Simulation summary

SnGe3Se4 (P21/m, No. 11) was studied in r2SCAN+rVV10, where its directionally averaged hole effective mass (harmonic mean) equals 0.153 m₀.
A hafnium atom occupying a titanium lattice site (next to 3 Ge and 7 Si) in Ti2GeSi3 (C2, No. 5) (on 1 of 12 sublattice sites) was studied in PBE, where its lattice constant a equals 4.894 angstrom, its lattice parameter b equals 8.402 angstrom, its lattice constant c equals 4.970 angstrom, its average bond length at the dopant site (10 nearest neighbors) equals 2.767 angstrom and its volume change per atom equals 1.211 %.
Within r²SCAN, V2AlC MAX phase is found to have a near-Fermi-level density of states (DOS, window half-width ≈ 0.4 eV) of 0.539 states/eV per atom.
Within PET-OMAD-S (machine-learned potential), a tungsten atom occupying a tantalum lattice site in TiTaSi4 (C2, No. 5) (on 1 of 5 sublattice sites) is found to have a ΔE_sub of 1.10 eV.